formula & case & functional & remark & result \\
\hline
6-cation-layer unsupported (101) slab of anatase TiO$_{2}$ (space group I41/amd) & unpassivated slab, 2×1 in-plane supercell, 1 Y in place of Ti and 1 H interstitial per 39 Å², dopants mid-slab & PBEsol on r²SCAN+rVV10 geometries & not checked against measurements & solution energy (taking up bixbyite Y2O3 and H2O and giving off rutile TiO2) 0.581 eV per Y; magnitude of the dopant-induced change in the vacuum potential step across the slab 0.12 eV \\
vacuum-separated ZrO$_{2}$ (101) slab containing 6 cation planes and constructed from the tetragonal structure (space group P42/nmc) & bare surfaces, (hkl) referred to 3.6 × 3.6 × 5.2 Å, 1 Y-for-Zr substitution and 1 H interstitial per 45 Å² cell, dopants in the outermost cation layer & r²SCAN on r²SCAN+rVV10 geometries & not checked against measurements & incorporation energy of Y from bixbyite Y$_{2}$O$_{3}$ and H$_{2}$O, with monoclinic ZrO$_{2}$ as by-product -1.753 eV per Y; vacuum-level step change ΔΔE_vac (doped minus undoped, dopant side minus opposite side) -1.27 eV \\